NaIF4 in No. 140 was studied in DFT (r2SCAN), where its quadrupole coupling size (I) equals 3891 MHz, its highest NQR line (I) equals 1167 MHz, its field gradient Vzz (F) equals 14.7 ×10²¹ V/m² and its field gradient's asymmetry (F) equals 0.08.